Computed values

Task: estimate the r2SCAN result for a (001) slab of monoclinic intermetallic Hf2PtAu [P2_1/m] (film thickness 12.6 Å).
Answer: density of states N(E) averaged over approximately E_F ± 0.2 eV 0.558 states/eV per atom

Q: What does LDA give for a (100) slab of tetragonal intermetallic V3Mo4 [I4/mmm] (film thickness 6.1 Å)?
A: The density of states N(E) averaged over approximately E_F ± 0.2 eV is 1.238 states/eV per atom.